DFT results

Within r²SCAN, GaIr₄La₂As₃ in P4̄m2 is found to have a wavelength of the reflectance dip of 500 nm and a reflectance R(λ_dip) of 42 %.

Within r²SCAN, NiGeP₃ in Cc is found to have a wavelength of the reflectance dip of 410 nm and a reflectance R(λ_dip) of 42 %.